Computed values

r2SCAN run on LiNbO3-type PbZnO₃, (011̄2) facet (remark: may be polar) finished: surface energy = 1.25 J/m2
a fit to the RPA's screening (on r2SCAN's bands) run on ordered In₀.₅Al₀.₅Sb (No. 115) finished: inverse range of the screening = 1.12 Å⁻¹
HSE06 run on Ag2 O6 Si1 Zn3 (No. 157) finished: volume = 12.8 Å³/atom
r2SCAN run on Co2 Ni5 (No. 15), (201) facet finished: adsorption energy of whole H2O in r2SCAN = -0.50 eV